Relaxed structures from a DFT study of an O vacancy near the interface of amorphous SiO2 on β-Ga2O3(-201)

They can include metastable forms and reference structures, such as a clean host or a free molecule. Learned potentials proposed many of the starting structures, and made any amorphous part.

A reaction's end (Ga60H2O155Si33, charge +2), relaxed in r2SCAN:
250
Lattice="10.5862 0 0 0.3246 10.5813 0 0 0 27.0751" pbc="T T T"
Ga 4.111 6.848 0.281
Ga 8.016 0.6 0.366
Ga 10.281 2.893 0.619
Ga 1.773 4.769 0.667
O 3.527 5.177 0.836
O 9.798 1.113 0.852
O 5.835 7.177 0.897
O 8.071 9.4 0.892
O 1.438 3.039 1.125
O 8.98 6.533 1.054
O 2.089 0.32 1.233
Ga 6.394 8.843 1.284
O 10.778 8.879 1.271
O 6.97 1.637 1.429
O 3.061 7.995 1.399
O 4.132 2.389 1.474
O 6.312 4.486 1.46
O 5.16 10.113 1.533
O 9.101 3.85 1.595
O 0.864 5.961 1.714
Ga 4.569 4.103 2.196
Ga 0.169 0.084 2.271
Ga 5.333 1.221 2.326
Ga 7.459 3.245 2.296
Ga 6.6 6.117 2.323
Ga 9.051 8.46 2.261
Ga 2.489 2.102 2.394
Ga 1.494 7.55 2.416
Ga 3.538 9.612 2.403
Ga 9.715 5.458 2.524
O 7.212 8.007 2.974
O 0.806 1.525 3.325
O 1.721 9.317 3.333
O 9.54 10.056 3.268
O 3 3.683 3.409
O 5.099 5.687 3.399
O 10.056 7.287 3.415
O 3.501 0.752 3.454
O 5.798 2.885 3.453
O 7.973 5.322 3.454
O 6.359 0.126 3.666
O 8.529 2.304 3.689
O 4.528 8.563 3.704
O 10.715 4.405 3.781
O 2.316 6.562 3.822
Ga 8.043 0.615 4.14
Ga 10.242 2.69 4.182
Ga 1.859 4.83 4.217
Ga 4.053 6.883 4.249
Ga 6.202 9.053 4.231
Ga 5.602 3.091 5.243
Ga 1.57 9.418 5.207
Ga 3.419 0.949 5.278
Ga 7.794 5.211 5.279
Ga 9.966 7.31 5.264
O 5.085 1.434 5.898
O 7.274 3.564 5.912
O 9.457 5.67 5.943
O 1.033 7.791 5.896
O 3.222 9.867 5.883
O 0.077 0.038 6
O 7.896 0.714 6.045
O 6.609 6.402 6.045
O 8.753 8.496 5.997
O 2.267 2.151 6.072
O 10.096 2.817 6.078
O 4.455 4.261 6.087
O 1.704 4.93 6.105
O 3.872 7.044 6.114
O 6.029 9.166 6.077
Ga 0.712 1.564 7.047
Ga 9.424 10.039 6.978
Ga 6.11 0.362 7.068
Ga 8.318 2.452 7.062
Ga 2.906 3.678 7.086
Ga 10.527 4.545 7.087
Ga 5.064 5.796 7.079
Ga 2.111 6.676 7.079
Ga 7.223 7.913 7.061
Ga 4.254 8.811 7.105
O 7.633 9.666 8.039
O 9.508 1.208 8.076
O 1.118 3.32 8.139
O 3.317 5.433 8.14
O 0.57 6.073 8.144
O 5.474 7.564 8.108
O 2.711 8.212 8.136
O 6.793 1.842 8.208
O 8.961 3.945 8.2
O 4.906 10.353 8.163
O 1.692 0.511 8.326
O 10.396 8.983 8.272
O 3.91 2.632 8.377
O 6.078 4.754 8.358
O 8.237 6.86 8.374
Ga 9.974 7.283 8.777
Ga 1.515 9.407 8.831
Ga 3.376 0.955 8.927
Ga 5.603 3.067 8.911
Ga 7.773 5.154 8.877
Ga 7.461 9.812 9.831
Ga 9.351 1.357 9.898
Ga 5.273 7.713 9.933
Ga 0.976 3.444 9.985
Ga 3.194 5.54 9.978
O 6.974 8.134 10.518
O 9.129 10.271 10.465
O 0.404 1.812 10.592
O 2.637 3.91 10.617
O 4.857 6.045 10.603
O 2.067 6.806 10.724
O 9.877 7.342 10.679
O 4.207 8.947 10.721
O 1.297 9.456 10.683
O 3.152 1.145 10.763
O 5.602 3.247 10.783
O 7.618 5.259 10.809
O 10.39 4.647 10.857
O 6.157 0.191 11.083
O 8.335 2.369 11.186
Ga 8.156 7.058 11.478
Ga 0.586 6.197 11.662
Ga 2.658 8.407 11.684
Ga 10.219 9.192 11.654
Ga 5.748 4.901 11.831
Ga 1.451 0.728 11.883
Ga 8.858 4.145 11.857
Ga 6.404 1.991 12.007
Ga 3.5 2.833 12.006
Ga 4.556 10.505 11.96
O 8.587 8.619 12.554
O 10.359 0.19 12.657
Ga 7.291 9.852 12.696
O 2.883 10.014 12.69
O 4.723 1.605 12.751
O 4.185 4.446 12.835
O 0.668 7.9 12.836
Ga 9.142 1.474 12.896
O 1.899 2.324 12.925
O 8.872 5.904 12.941
O 1.419 5.158 12.988
O 6.399 6.425 13.009
O 3.548 7.287 12.993
O 6.819 3.605 13.145
O 7.471 0.909 13.275
O 9.665 3.168 13.303
O 5.641 9.409 13.252
Ga 3.068 5.665 13.649
Ga 5.147 7.754 13.712
Ga 0.822 3.561 13.752
Si 7.725 6.258 14.096
Si 0.637 8.032 14.476
Si 6.804 3.634 14.825
H 7.572 7.524 14.787
O 1.086 9.502 14.932
O 1.623 6.866 15.028
O 7.576 5.034 15.126
O 9.773 7.616 15.089
O 0.676 4.235 15.434
O 4.915 7.222 15.396
O 7.57 2.382 15.475
O 5.33 3.749 15.483
O 9.26 0.318 15.616
O 3.107 5.168 15.636
Si 1.456 5.521 15.959
H 9.544 7.904 15.979
Si 0.492 10.419 16.131
Si 8.083 1.156 16.4
O 3.044 2.82 16.448
Si 4.072 4.042 16.432
O 1.086 1.115 16.471
Si 4.879 8.012 16.781
O 3.95 9.363 16.811
O 6.839 0.27 16.921
O 6.422 8.409 17.139
Si 2.08 1.979 17.43
O 0.918 5.966 17.38
O 0.422 9.394 17.381
O 8.878 1.699 17.683
O 4.428 4.546 17.922
O 4.218 7.106 17.957
Si 6.756 9.718 18.036
O 3.122 1.059 18.227
O 8.067 4.12 18.151
Si 3.822 10.087 18.281
O 1.286 2.9 18.48
O 9.097 6.424 18.645
Si 8.394 2.699 18.845
Si 4.83 5.878 18.808
O 6.43 6.088 18.77
Si 10.713 6.261 18.78
Si 0.953 9.167 18.914
O 5.359 10.017 18.853
O 8.006 9.459 19.026
Si 7.866 5.444 19.07
O 2.54 9.441 19.054
O 0.72 7.635 19.337
O 7.018 2.165 19.52
Si 0.532 3.431 19.824
O 0.456 5.042 19.753
O 10.538 10.104 19.785
O 9.632 2.8 19.872
O 4.26 5.886 20.314
Si 9.005 9.788 20.273
O 7.878 4.977 20.612
Si 6.913 1.548 21.033
O 8.087 0.452 21.084
O 1.26 3.096 21.194
O 5.469 0.868 21.271
O 9.118 8.555 21.31
O 3.292 10.286 21.704
Si 4.371 5.597 21.932
O 7.306 2.738 22.046
Si 7.282 4.356 21.997
Si 4.104 0.834 22.142
O 3.504 2.315 22.09
O 5.719 4.732 22.137
Si 2.318 3.354 22.384
O 3.013 4.811 22.354
O 0.883 8.798 22.539
Si 9.826 8.662 22.773
Si 2.156 9.79 22.818
O 4.508 6.896 22.892
O 8.254 4.931 23.142
O 1.186 0.603 23.3
O 9.284 10.022 23.492
O 9.314 7.355 23.583
O 4.495 0.568 23.69
O 1.53 3.1 23.8
O 3.057 9.206 24.021
Si 8.256 6.224 24.114
O 6.721 6.648 24.241
Si 5.218 7.211 24.35
Si 0.939 1.72 24.418
O 5.539 8.796 24.593
Si 4.402 9.915 24.628
O 9.941 1.619 24.763
Si 9.011 0.257 24.885
O 8.701 5.787 25.593
O 4.277 6.721 25.559
O 7.688 0.727 25.657
O 1.671 1.395 25.842
O 9.953 9.712 25.907
O 4.101 10.45 26.132
O 0.228 7.219 26.306
O 1.83 9.336 26.352
Si 2.277 0.138 26.672
O 10.71 4.631 26.708
Si 9.774 6.033 26.745
Si 0.38 8.77 26.685

A reaction's end (Ga60H2O155Si33, charge +2), relaxed in r2SCAN:
250
Lattice="10.5862 0 0 0.3246 10.5813 0 0 0 27.0751" pbc="T T T"
Ga 4.093 6.812 0.301
Ga 7.99 0.59 0.361
Ga 10.26 2.895 0.626
Ga 1.754 4.764 0.679
O 9.769 1.117 0.844
O 3.503 5.16 0.888
O 5.814 7.163 0.9
O 8.051 9.392 0.892
O 1.412 3.041 1.145
O 8.973 6.557 1.077
O 2.055 0.34 1.218
Ga 6.374 8.832 1.271
O 10.77 8.886 1.266
O 6.948 1.636 1.418
O 3.033 7.991 1.378
O 4.112 2.383 1.475
O 6.296 4.484 1.469
O 5.135 10.104 1.5
O 9.079 3.862 1.589
O 0.837 5.967 1.703
Ga 4.558 4.088 2.217
Ga 0.147 0.082 2.266
Ga 5.313 1.209 2.313
Ga 7.444 3.239 2.293
Ga 6.584 6.112 2.336
Ga 9.036 8.443 2.251
Ga 2.471 2.094 2.4
Ga 1.476 7.547 2.419
Ga 3.518 9.605 2.381
Ga 9.7 5.457 2.54
O 7.196 7.996 2.969
O 0.788 1.514 3.326
O 1.711 9.311 3.326
O 9.522 10.046 3.257
O 3.485 0.734 3.441
O 2.993 3.66 3.433
O 5.09 5.676 3.417
O 10.055 7.287 3.417
O 5.784 2.875 3.451
O 7.963 5.321 3.462
O 6.343 0.117 3.646
O 8.518 2.296 3.676
O 4.513 8.553 3.683
O 10.709 4.394 3.775
O 2.307 6.547 3.809
Ga 8.028 0.606 4.13
Ga 10.228 2.681 4.186
Ga 1.851 4.818 4.221
Ga 4.039 6.879 4.25
Ga 6.184 9.045 4.217
Ga 5.593 3.083 5.242
Ga 1.562 9.415 5.203
Ga 3.402 0.941 5.267
Ga 7.787 5.204 5.288
Ga 9.964 7.308 5.265
O 5.071 1.421 5.88
O 7.265 3.554 5.91
O 9.455 5.667 5.935
O 1.036 7.784 5.891
O 3.217 9.856 5.877
O 0.07 0.035 5.997
O 7.893 0.703 6.03
O 6.597 6.391 6.049
O 8.752 8.49 5.994
O 2.247 2.14 6.055
O 10.085 2.815 6.076
O 4.451 4.25 6.103
O 1.701 4.928 6.106
O 3.862 7.039 6.115
O 6.021 9.154 6.062
Ga 6.105 0.345 7.041
Ga 7.219 7.905 7.049
Ga 9.422 10.04 6.981
Ga 0.698 1.555 7.054
Ga 8.318 2.443 7.063
Ga 2.888 3.663 7.076
Ga 10.516 4.543 7.089
Ga 5.052 5.793 7.087
Ga 2.105 6.672 7.084
Ga 4.245 8.802 7.101
O 7.634 9.655 8.017
O 9.504 1.216 8.088
O 1.119 3.311 8.123
O 0.567 6.069 8.143
O 5.466 7.562 8.109
O 2.71 8.202 8.149
O 6.776 1.823 8.163
O 8.948 3.96 8.183
O 3.313 5.438 8.154
O 4.909 10.335 8.157
O 1.696 0.497 8.323
O 10.403 8.974 8.261
O 3.887 2.607 8.351
O 6.063 4.75 8.374
O 8.222 6.853 8.362
Ga 5.587 3.041 8.845
Ga 9.96 7.277 8.763
Ga 1.513 9.4 8.843
Ga 3.379 0.93 8.925
Ga 7.762 5.154 8.886
Ga 7.499 9.81 9.806
Ga 9.336 1.399 9.939
Ga 5.272 7.746 9.931
Ga 1.015 3.42 9.969
Ga 3.187 5.565 9.993
O 9.161 10.28 10.424
O 6.974 8.153 10.514
O 0.425 1.8 10.579
O 2.668 3.91 10.603
O 4.865 6.078 10.632
O 9.853 7.332 10.644
O 5.526 3.183 10.721
O 1.333 9.455 10.699
O 3.178 1.13 10.766
O 10.418 4.593 10.826
O 7.561 5.292 10.835
O 2.078 6.793 10.819
O 4.211 8.952 10.763
O 8.193 2.495 10.956
O 6.195 0.186 11.058
Ga 8.135 7.077 11.495
Ga 10.244 9.22 11.607
Ga 5.787 4.803 11.667
Ga 0.517 6.173 11.681
Ga 8.895 4.019 11.813
Ga 2.684 8.395 11.758
Ga 1.459 0.735 11.873
Ga 6.512 1.977 11.918
Ga 3.576 2.808 11.942
Ga 4.571 10.509 12.002
O 8.64 8.679 12.502
Ga 7.309 9.876 12.647
O 10.392 0.183 12.667
O 4.818 1.615 12.723
O 2.889 10.024 12.729
O 4.266 4.453 12.778
O 9.143 5.762 12.781
O 0.611 7.869 12.814
O 1.975 2.32 12.899
O 1.456 5.162 13.006
O 6.859 3.722 13.072
O 3.677 7.297 13.078
O 7.526 0.931 13.233
O 9.711 3.03 13.284
O 6.907 6.812 13.284
O 5.678 9.447 13.282
Ga 9.266 1.271 13.535
Ga 3.13 5.648 13.574
Ga 0.863 3.535 13.698
Ga 5.303 7.769 13.812
Si 8.288 6.299 14.094
Si 10.824 7.907 14.416
Si 6.833 3.834 14.743
O 9.292 7.394 14.757
O 0.611 9.381 14.942
O 7.831 5.087 15.046
O 1.225 6.861 15.116
O 7.459 2.516 15.439
O 0.678 4.133 15.415
O 5.377 4.093 15.413
O 9.265 0.647 15.481
O 4.985 7.228 15.483
O 3.026 5.314 15.6
Si 1.335 5.485 15.95
Si 0.447 10.501 16.083
O 1.166 1.15 16.231
O 3.128 2.946 16.345
Si 8.029 1.36 16.397
Si 4.084 4.237 16.372
H 8.226 6.478 16.773
Si 4.88 8.076 16.827
O 3.908 9.392 16.802
O 6.882 0.38 16.931
H 7.818 7.082 16.878
O 6.405 8.553 17.147
Si 2.106 2.066 17.243
O 0.808 5.816 17.41
O 0.354 9.676 17.442
O 8.903 1.855 17.636
O 4.444 4.684 17.882
O 3.123 1.149 18.066
O 4.261 7.223 18.063
Si 6.751 9.841 18.052
O 8.057 4.206 18.238
Si 3.8 10.185 18.236
O 1.265 2.933 18.316
O 5.335 10.158 18.818
Si 8.446 2.778 18.884
Si 4.851 5.953 18.867
O 6.453 6.168 18.906
Si 10.776 6.258 18.853
Si 0.941 9.272 18.92
O 9.167 6.421 18.971
O 7.981 9.538 19.052
O 2.518 9.601 19.052
Si 7.871 5.485 19.228
O 0.81 7.694 19.197
O 7.107 2.159 19.555
Si 0.654 3.442 19.75
O 0.659 5.062 19.819
O 9.724 2.872 19.855
O 10.514 10.104 19.874
Si 8.974 9.781 20.326
O 4.253 5.876 20.359
O 7.825 4.92 20.729
O 1.456 2.963 21.04
Si 6.899 1.536 21.058
O 8.043 0.416 21.17
O 5.416 0.912 21.201
O 9.092 8.513 21.317
O 3.264 10.292 21.721
Si 4.332 5.575 21.98
O 7.253 2.69 22.118
Si 7.223 4.305 22.107
Si 4.119 0.791 22.17
O 5.662 4.691 22.224
O 3.528 2.269 22.329
Si 2.309 3.305 22.376
O 2.967 4.779 22.354
O 0.866 8.764 22.551
Si 9.808 8.605 22.782
Si 2.136 9.768 22.834
O 4.467 6.873 22.945
O 1.152 0.563 23.335
O 8.205 4.85 23.254
O 9.237 9.945 23.507
O 4.654 0.38 23.635
O 9.309 7.28 23.57
O 1.372 3.095 23.706
O 3.058 9.18 24.019
Si 8.232 6.194 24.155
O 6.702 6.65 24.232
Si 0.84 1.721 24.391
Si 5.178 7.138 24.418
O 9.842 1.593 24.705
Si 4.393 9.875 24.66
O 5.457 8.699 24.82
Si 8.947 0.217 24.878
O 8.665 5.815 25.649
O 4.247 6.55 25.588
O 7.624 0.678 25.654
O 1.557 1.456 25.841
O 9.921 9.711 25.917
O 4.036 10.574 26.08
O 0.224 7.228 26.308
O 1.804 9.379 26.327
Si 2.216 0.202 26.65
O 10.696 4.637 26.709
Si 0.37 8.782 26.684
Si 9.772 6.048 26.772

A reaction's end (Ga60H2O155Si33, charge +2), relaxed in HSE06:
250
Lattice="10.5862 0 0 0.3246 10.5813 0 0 0 27.0751" pbc="T T T"
Ga 4.099 6.846 0.293
Ga 7.994 0.621 0.359
Ga 10.255 2.924 0.645
Ga 1.749 4.788 0.689
O 9.771 1.145 0.848
O 3.499 5.191 0.858
O 5.811 7.197 0.915
O 8.045 9.427 0.897
O 1.413 3.059 1.133
O 8.971 6.564 1.052
O 2.073 0.346 1.217
Ga 6.375 8.861 1.296
O 10.762 8.914 1.268
O 6.944 1.658 1.418
O 3.037 8.014 1.388
O 4.107 2.408 1.491
O 6.282 4.507 1.48
O 5.138 10.13 1.537
O 9.069 3.883 1.599
O 0.833 5.991 1.714
Ga 4.543 4.118 2.215
Ga 0.138 0.109 2.269
Ga 5.312 1.24 2.322
Ga 7.431 3.26 2.291
Ga 6.565 6.136 2.342
Ga 9.028 8.488 2.267
Ga 2.464 2.122 2.405
Ga 1.48 7.571 2.415
Ga 3.513 9.634 2.397
Ga 9.683 5.49 2.532
O 7.184 8.039 2.975
O 0.772 1.548 3.319
O 1.697 9.334 3.331
O 9.512 10.084 3.263
O 2.966 3.705 3.414
O 5.065 5.709 3.406
O 10.023 7.314 3.42
O 3.464 0.767 3.458
O 5.774 2.9 3.459
O 7.945 5.361 3.461
O 6.338 0.148 3.663
O 8.507 2.319 3.681
O 4.503 8.579 3.698
O 10.69 4.419 3.77
O 2.293 6.576 3.817
Ga 8.017 0.637 4.147
Ga 10.212 2.712 4.189
Ga 1.826 4.85 4.224
Ga 6.17 9.081 4.232
Ga 4.023 6.906 4.256
Ga 1.548 9.426 5.208
Ga 3.4 0.954 5.284
Ga 5.584 3.098 5.251
Ga 7.77 5.225 5.287
Ga 9.936 7.322 5.271
O 5.066 1.44 5.895
O 7.257 3.572 5.902
O 9.438 5.676 5.929
O 1.008 7.8 5.887
O 3.2 9.873 5.88
O 0.062 0.036 6.026
O 7.883 0.728 6.049
O 8.732 8.507 6.009
O 2.255 2.149 6.097
O 10.079 2.819 6.083
O 4.439 4.262 6.102
O 1.668 4.937 6.109
O 6.583 6.41 6.051
O 3.844 7.052 6.116
O 6.011 9.18 6.075
Ga 9.399 10.042 6.989
Ga 6.086 0.376 7.078
Ga 0.691 1.57 7.056
Ga 8.294 2.466 7.071
Ga 2.883 3.688 7.091
Ga 10.495 4.563 7.102
Ga 5.041 5.808 7.082
Ga 2.069 6.689 7.082
Ga 7.197 7.924 7.063
Ga 4.227 8.819 7.108
O 7.608 9.691 8.045
O 9.479 1.216 8.092
O 1.089 3.326 8.149
O 3.267 5.436 8.119
O 5.444 7.583 8.1
O 2.677 8.223 8.13
O 6.761 1.865 8.203
O 8.932 3.962 8.186
O 0.521 6.102 8.151
O 4.874 10.368 8.153
O 10.362 8.985 8.3
O 1.665 0.515 8.351
O 3.891 2.645 8.399
O 6.067 4.765 8.358
O 8.213 6.862 8.353
Ga 9.921 7.295 8.842
Ga 1.484 9.407 8.844
Ga 3.355 0.963 8.935
Ga 5.583 3.09 8.924
Ga 7.759 5.172 8.893
Ga 7.45 9.806 9.841
Ga 9.348 1.323 9.91
Ga 3.126 5.546 9.949
Ga 5.258 7.72 9.932
Ga 0.965 3.422 9.994
O 4.793 6.037 10.509
O 6.966 8.144 10.482
O 9.108 10.256 10.504
O 0.389 1.795 10.61
O 2.62 3.908 10.62
O 2.017 6.795 10.735
O 9.772 7.328 10.741
O 4.197 8.948 10.736
O 1.267 9.423 10.7
O 3.152 1.142 10.776
O 5.621 3.281 10.81
O 7.642 5.231 10.814
O 10.382 4.613 10.865
O 6.164 0.2 11.102
O 8.33 2.35 11.201
Ga 7.953 7.037 11.646
Ga 0.522 6.186 11.654
Ga 2.648 8.399 11.682
Ga 10.177 9.139 11.676
Ga 5.711 4.991 11.796
Ga 1.436 0.709 11.892
Ga 8.844 4.128 11.857
Ga 6.406 2.001 11.997
Ga 3.5 2.837 11.999
Ga 4.544 10.503 11.99
O 10.344 0.16 12.661
O 6.359 6.538 12.694
O 8.545 8.611 12.652
Ga 7.268 9.882 12.73
O 2.863 10.011 12.694
O 4.733 1.627 12.75
O 4.191 4.449 12.84
O 0.625 7.834 12.848
Ga 9.145 1.459 12.87
O 1.908 2.311 12.922
O 1.4 5.15 12.992
O 8.944 5.839 12.989
O 3.533 7.299 12.991
O 6.908 3.684 13.22
O 7.466 0.943 13.29
O 9.679 3.143 13.307
O 5.621 9.424 13.271
Ga 3.055 5.676 13.604
Ga 5.216 7.692 13.603
Ga 0.835 3.543 13.738
Si 8.538 6.39 14.465
Si 0.578 7.857 14.48
Si 6.898 3.624 14.836
H 7.401 7.229 14.76
O 1.69 6.819 15.038
O 0.889 9.341 14.957
O 9.803 7.162 15.089
O 8.034 4.909 15.322
O 4.995 7.224 15.327
O 0.727 4.209 15.44
O 7.572 2.364 15.536
O 5.502 3.951 15.558
O 9.268 0.308 15.661
O 3.16 5.136 15.679
Si 1.528 5.48 15.976
Si 0.498 10.377 16.133
O 1.161 1.072 16.341
H 8.286 4.766 16.269
Si 8.098 1.123 16.44
O 3.212 2.757 16.416
Si 4.156 4.05 16.457
Si 4.934 7.978 16.722
O 3.984 9.309 16.804
O 6.853 0.254 16.959
O 6.467 8.379 17.121
Si 2.154 1.926 17.327
O 0.958 5.947 17.375
O 0.518 9.454 17.44
O 8.894 1.702 17.701
O 4.294 7.054 17.901
O 4.483 4.509 17.968
Si 6.787 9.669 18.042
O 8.147 4.153 18.098
O 3.128 0.986 18.174
Si 3.858 10.025 18.272
O 1.345 2.868 18.363
O 9.171 6.394 18.693
Si 8.453 2.725 18.848
Si 4.885 5.868 18.812
O 6.492 6.066 18.786
Si 0.208 6.248 18.787
O 5.389 9.965 18.85
Si 1.015 9.162 18.955
O 8.039 9.426 19.031
Si 7.927 5.442 19.105
O 2.608 9.392 19.1
O 0.778 7.622 19.346
O 7.074 2.252 19.545
Si 0.649 3.401 19.741
O 0.585 5.013 19.722
O 9.724 2.83 19.82
O 10.578 10.075 19.825
O 4.313 5.921 20.312
Si 9.033 9.775 20.275
O 7.935 4.902 20.609
O 8.111 0.464 21.041
Si 6.944 1.564 21.031
O 1.404 3.022 21.083
O 5.494 0.889 21.241
O 9.124 8.558 21.326
O 3.321 10.289 21.715
Si 4.402 5.595 21.925
Si 7.313 4.339 22.015
O 7.332 2.723 22.08
O 5.756 4.735 22.109
Si 4.154 0.811 22.154
O 3.566 2.295 22.182
O 3.046 4.789 22.304
Si 2.359 3.329 22.351
O 0.895 8.808 22.55
Si 9.839 8.669 22.785
Si 2.177 9.793 22.822
O 4.521 6.869 22.914
O 8.278 4.942 23.142
O 1.214 0.605 23.298
O 9.285 10.026 23.492
O 9.323 7.361 23.584
O 4.596 0.487 23.67
O 1.496 3.111 23.726
O 3.078 9.2 24.017
Si 8.27 6.232 24.122
O 6.731 6.637 24.238
Si 0.937 1.737 24.39
Si 5.221 7.173 24.38
Si 4.418 9.894 24.641
O 9.943 1.622 24.726
O 5.526 8.749 24.674
Si 9.007 0.272 24.879
O 7.69 0.758 25.645
O 8.713 5.806 25.599
O 4.284 6.657 25.574
O 1.671 1.438 25.817
O 9.93 9.731 25.91
O 4.084 10.486 26.112
O 0.223 7.251 26.313
O 1.805 9.384 26.332
Si 2.262 0.178 26.658
O 10.699 4.656 26.722
Si 0.368 8.802 26.689
Si 9.777 6.062 26.76
